At the hybrid DFT (HSE06) level, OSnTi₂ (Cmmm) shows a density of states within about 0.2 eV of the Fermi level of 0.265 states/eV per atom and a mean Fermi velocity of 4.613 10⁵ m/s.